Calculations on LiC [Immm] (+1.6% biaxial strain in the (001) plane, other dimensions held) with GGA-PBEsol yield an average distance from each atom to its closest neighbor of 1.735 angstrom, a distance from carbon to the closest atom in its first coordination shell of 1.261 angstrom and a longest center-to-vertex distance in the C coordination polyhedron of 1.261 angstrom.